We ran RPBE on Ti self-diffusion in bulk hcp Ti (remark: the same calculation in r2SCAN missed its lab check; not relaxed in its magnetic state) and found that its vacancy formation energy of Ti is 2.05 eV.